{"formula": "LiSiBO4", "sg": "I-4, tetragonal", "xc": "TASK", "calculated difference between the minimum direct gap and the fundamental gap with the TASK functional [eV]": 0.44}
{"formula": "ZrNF (zirconium nitride fluoride)", "sg": "P21/c, monoclinic", "xc": "TASK", "calculated difference between the minimum direct gap and the fundamental gap with the TASK functional [eV]": 0.43}
{"formula": "ZnSc2Ga2O7", "sg": "P63mc", "xc": "TASK", "calculated difference between the minimum direct gap and the fundamental gap with the TASK functional [eV]": 0.00}
{"formula": "antifluorite potassium chloroplatinate", "xc": "TASK", "calculated difference between the minimum direct gap and the fundamental gap with the TASK functional [eV]": 0.00}
{"formula": "ZnIn2Ga2O7", "sg": "P63mc, hexagonal", "xc": "TASK", "calculated difference between the minimum direct gap and the fundamental gap with the TASK functional [eV]": 0.00}
{"formula": "Ruddlesden-Popper SrLa2Al2O7", "sg": "I4/mmm, tetragonal", "xc": "TASK", "calculated difference between the minimum direct gap and the fundamental gap with the TASK functional [eV]": 0.29}
{"formula": "Ru2TiSi", "sg": "Fm-3m", "xc": "TASK", "calculated difference between the minimum direct gap and the fundamental gap with the TASK functional [eV]": 0.42}